[rev-vdW-DF2] Ir(Me-amd)(CO)2 adsorbed on Ir(111) precovered with 5.0 C2H5 per nm², 1.61 nm² cell, Me-amd: N,N'-dimethylacetamidinate: adsorbate net charge from Bader charge analysis = -0.20 e, work-function difference between the surface with and without the adsorbate = -0.68 eV, highest unscaled harmonic adsorbate frequency ω_max = 3056 cm⁻¹
[r2SCAN+rVV10] m-Hf0.5Zr0.5O2 (011) slab in vacuum (P21/c, 8 cation layers), Hf and Zr in alternate planes, with 1 NH3 taken up on each face per 38 Å² cell (remark: not checked against measurements): specific surface energy (mean of both faces, relative to the crystal and free NH3 at 0 K) = 1.12 J/m², relative energy (references: bulk monoclinic P21/c and free NH3, 0 K) = 329.0 meV per cation, average adsorption energy E_ads per NH3 molecule, referenced to the clean slab (negative if favourable) = -1.798 eV
[LAK on r2SCAN geometries] amorphous Ga-Zn-O with Ga:Zn = 2:1, O atom (bonded to 2 Ga and 1 Zn; 3.34 Å from the defect) at interstitial H (charge -1; as H on metal; nearest metals Ga at 1.6 Å, Zn at 2.1 Å, Zn at 2.8 Å, Ga at 2.9 Å and Zn at 3.5 Å) (remark: such values missed their lab check; a learned potential made the glass; usually not the lowest form at this charge; includes a lasting rearrangement of the glass): ¹⁷O quadrupolar coupling constant C_Q = 3.15 MHz
[GGA-PBEsol] (101)-oriented alpha-cristobalite SiO2 with 4.9 Q3 Si-OH surface sites per nm², band of the antisymmetric Hf-N stretch of N bonded to two C and Hf (mixed with the rock of CH3 bonded to N; symmetric N-C stretch of CH3 bonded to N; one mode per cell) at the reacting site after the step La-O-H* + Hf(NMe2)4 → La-O-Hf(NMe2)3* + HNMe2 (earlier: LaCp3 binds at O-H and loses Cp as CpH, then H2O replaces the grafted group's Cp with OH, releasing CpH (twice)), 1.6 nm² cell (remark: not checked against measurements; another conformer than in r2SCAN+rVV10; other bonds also changed, which the equation doesn't show; the product may have lower forms; rough, from few k-points): integrated IR absorption intensity per cell, summed over both in-plane polarisations = 39 km/mol
[r²SCAN] A-La2O3, O(i)–Hf(La) center, charge +1, on the O site with 6 La at 2.73 Å (remark: such values missed their lab check): O 1s initial-state CLS (binding-energy scale, perfect-crystal reference) of one atom at a distance of 3.1 Å from the defect centre = 0.34 eV, O 1s initial-state CLS (binding-energy scale, perfect-crystal reference) of one atom at a distance of 3.5 Å from the defect centre = 0.06 eV, O 1s initial-state CLS (binding-energy scale, perfect-crystal reference) of one atom at a distance of 3.6 Å from the defect centre = -0.06 eV, O 1s initial-state CLS (binding-energy scale, perfect-crystal reference) of one atom at a distance of 3.8 Å from the defect centre = 0.12 eV, O 1s initial-state CLS (binding-energy scale, perfect-crystal reference) of one atom at a distance of 3.9 Å from the defect centre = 0.12 eV
[rev-vdW-DF2 on r2SCAN+rVV10 geometries] one Li atom on free-standing monolayer 1H-MoS2 with one S vacancy in the upper face, at 6% biaxial tension (remark: the same calculation in r2SCAN+rVV10 missed its lab check): depth of the deepest binding site below the free-atom energy (positive if bound) = 3.08 eV, energy at the penetration transition state, referenced to the free atom = -0.77 eV, energy of the lowest-energy site referenced to the adatom on the pristine sheet = -0.53 eV, energy at the top of the pass-through path measured from the adatom state on the pristine monolayer = 1.78 eV
[r2SCAN ΔSCF on r2SCAN+rVV10 geometries] (111)-oriented bixbyite In2O3 with a bare surface, Cl atom (bonded to 2 In of the surface) of reacted HfCl4 (split into Cl3Hf (on In and O) and Cl (on In)), coverage 0.56 per nm² (remark: not checked against measurements; other products may be lower): ΔBE(Cl 2p3/2) vs. Cl bonded to Hf in HfCl4(g) = -2.80 eV, ΔBE_initial(Cl 2p3/2) vs. Cl bonded to Hf in HfCl4(g) = -1.15 eV, Cl 2p3/2 BE shift due to final-state effects, referenced to Cl bound to Hf in HfCl4 vapor = -1.65 eV
[r2SCAN+rVV10] zinc-blende GaSb [F-43m], Re(Ga) center (remark: the spin is unsure): unpaired-spin count for q = 0 = 0.0, unpaired-spin count for q = -1 = 1, local magnetic moment on the Re atom in charge state -1, within its PAW sphere = 0.49 Bohr magnetons
[HSE06 at r2SCAN's lattice] 4H-SiC, N(C)–C(Si) center, 4H polytype, charge 0, Cs symmetry, local vibrational mode: the highest of 3, mostly of atoms other than the defect's C and N, in a phonon gap (remark: its lab check passed, but had no case like this): wave number within the harmonic approximation = 722 cm⁻¹
[r²SCAN] substitutional C on the Si site near the SiO2/4H-SiC(11-20) interface, 3.8 Å into the 4H-SiC from interface 1, at a site bonded to 4 C (remark: one site in one model; shallow levels aren't counted): charge state stable throughout the bandgap of 4H-SiC = 0.00 e
[r2SCAN+rVV10] individual W atom on an uncovered GaAs(110) substrate, including any reaction with the surface (remark: this method missed its lab check; may include a change of the surface itself; an atom lies within the surface; it reacts with the surface, and a lower structure may well be missing): binding energy relative to the free atom (positive = bound) = 4.79 eV
[harmonic transition-state theory on rev-vdW-DF2] reaction Ti(CH3CH(CH3)O)* → Ti(CH3C(CH3)O)* + H* on Si/Ti-terminated C54-TiSi2(131) (axes a < b < c) (remark: this method missed its lab check on barriers): log10 k_f(200 °C) in s⁻¹ = 4.1, log10 k_f(300 °C) in s⁻¹ = 5.6, log10 k_f(400 °C) in s⁻¹ = 6.7, log₁₀(k_−1/s⁻¹), reverse step, per site with θ = 1 for each reacting adsorbate, T = 300 °C = 7.7